Q: What does r2SCAN+U give for Ba4Cu3O7 [P42/mmc]?
A: The volume per atom is 17 A^3/atom.

Task: estimate the DFT (r2SCAN) result for Nb6GaC4 [Cmcm].
Answer: volume per atom 13 A^3/atom

Task: estimate the DFT (r2SCAN) result for Li2TiN2 [P-3m1].
Answer: volume per atom 9 A^3/atom

Q: What does r2SCAN+rVV10 give for BaSnF6 [R-3]?
A: The volume per atom is 14 A^3/atom.

Q: What does DFT (r2SCAN) give for Th2N [P-3m1]?
A: The volume per atom is 22 A^3/atom.

Task: estimate the DFT (r2SCAN) result for NbAsO5 [P-1].
Answer: volume per atom 11 A^3/atom

Task: estimate the r2SCAN+rVV10 result for Fe2TaGa [Fm-3m].
Answer: volume per atom 12 A^3/atom

Task: estimate the r2SCAN+rVV10 result for Cd(OH)F [P212121].
Answer: volume per atom 11 A^3/atom

Q: What does DFT (r2SCAN) give for YSi3 [I4/mmm]?
A: The volume per atom is 18 A^3/atom.

Q: What does DFT (r2SCAN) give for NiPt2 [P-3m1]?
A: The volume per atom is 14 A^3/atom.

Q: What does DFT (r2SCAN) give for CsNa3LiCa2Lu9O18 [Cm]?
A: The volume per atom is 15 A^3/atom.

Task: estimate the r2SCAN+rVV10 result for K2TiSb2S6 [P-3].
Answer: volume per atom 26 A^3/atom

Q: What does DFT (r2SCAN) give for Ta4Mo9As4 [C2/m] (non-spin-polarized)?
A: The volume per atom is 17 A^3/atom.

Task: estimate the DFT (r2SCAN) result for Ni3Pt4Al [P4/mmm].
Answer: volume per atom 13 A^3/atom

Q: What does r2SCAN+U give for Mg15V2O18 [C2/m]?
A: The volume per atom is 10 A^3/atom.

Q: What does r2SCAN+rVV10 give for Na2CdSnTe4 [I-4]?
A: The volume per atom is 37 A^3/atom.

Task: estimate the r2SCAN+U+rVV10 result for CuReO4 [P21/c].
Answer: volume per atom 12 A^3/atom

Q: What does DFT (r2SCAN) give for MnSiTe3 [Cc]?
A: The volume per atom is 31 A^3/atom.

Task: estimate the DFT (r2SCAN) result for Cs4CuCl5 [Pm].
Answer: volume per atom 35 A^3/atom

Q: What does DFT (r2SCAN) give for MnAl2B [Pmmn]?
A: The volume per atom is 12 A^3/atom.

Task: estimate the r2SCAN+rVV10 result for Cd2TeSe [R3m].
Answer: volume per atom 31 A^3/atom

Q: What does DFT (r2SCAN) give for Ti4AgGa7Al4 [Pmmm]?
A: The volume per atom is 16 A^3/atom.

Q: What does DFT (r2SCAN) give for W2GaGeSi2 [Aem2]?
A: The volume per atom is 14 A^3/atom.

Q: What does DFT (r2SCAN) give for Ag2PbMgS4 [I-4]?
A: The volume per atom is 25 A^3/atom.

Q: What does DFT (r2SCAN) give for Y12PdBi6Se5 [C2/m]?
A: The volume per atom is 28 A^3/atom.

Q: What does DFT (r2SCAN) give for Ca3BiBO3 [P6_3/mmc]?
A: The volume per atom is 19 A^3/atom.

Q: What does DFT (r2SCAN) give for Al2Si2O7 [C2/m]?
A: The volume per atom is 10 A^3/atom.

Task: estimate the DFT (r2SCAN) result for Pb2TiO4 [P42/mbc].
Answer: volume per atom 16 A^3/atom

Q: What does SCAN give for Mg2BePCl3 [P-3m1]?
A: The volume per atom is 20 A^3/atom.

Task: estimate the r2SCAN+rVV10 result for CsBaCa2Sb2 [P4/nmm].
Answer: volume per atom 40 A^3/atom

Task: estimate the DFT (r2SCAN) result for CoAsP [P2_1/c].
Answer: volume per atom 14 A^3/atom

Task: estimate the r2SCAN+U result for Mn8Sb16O33 [Pm].
Answer: volume per atom 16 A^3/atom